Simulation summary

Co3Pd [Imm2], no spin
functional: GGA-PBEsol
calculated energy gap: 0.00 eV

tetragonal InTlSe2
functional: HSE06@PBE
calculated energy gap: 1.13 eV
experiment: band gap 1.1 eV